First-principles data

r2SCAN on r2SCAN+rVV10 geometries gives a Si atom (in Cl2Si; bonded to 2 Cl, and to O and Si of the surface) of reacted SiCl2 (turned into Cl2HOSi (with OH from the slab, on Si)) on OH-terminated α-cristobalite SiO2(101) bearing 4.9 single Si–OH groups per square nanometer (adsorbate coverage of 0.61 per nm²) (remark: other products may be lower) a Bader charge of Si (ground state) of 2.12 e, a Bader charge of Si (with the core hole, counting its charge) of 1.62 e and an adsorbate's gain of Bader electrons with the core hole (which overstates the charge transfer) of 0.80.

r2SCAN on r2SCAN+rVV10 geometries gives a Si atom (in Cl3Si; bonded to 3 Cl, and to Si of the surface) of reacted SiCl4 (split into Cl3Si (on Si) and Cl (on Si)) on bare Si(100), with buckled dimers (p(2×2)) (coverage 0.85 per nm²) (remark: other products may be lower) a Bader charge of Si (ground state) of 1.82 e, a Bader charge of Si (with the core hole, counting its charge) of 1.31 e and an adsorbate's gain of Bader electrons with the core hole (which overstates the charge transfer) of 0.52.